Computed values

PBE gives Nb3TaC4 in R-3m a density of 9.364 g/cm³, an average distance from each atom to its closest neighbor of 2.237 Å, a lattice parameter along the a axis of 3.169 Å, a lattice parameter c of 31.05 Å and a mean distance d_avg of the 6 nearest atoms from the Nb site of 2.244 Å. rev-vdW-DF2 gives WReSe₃Te in P3m1 a density of 9.289 g/cm³, an average distance from each atom to its closest neighbor of 2.571 Å, a lattice parameter along the a axis of 3.413 Å, a lattice parameter c of 13.02 Å and a mean distance d_avg of the 6 nearest atoms from the Re site of 2.526 Å.